Q: What does r2SCAN give for BeHg2Te3 (No. 36)?
A: The modulus of rigidity is 20 GPa and the E is 52 GPa.

Q: What does r2SCAN give for BeKO4P (No. 33)?
A: The computed electronic band gap is 6.07 eV.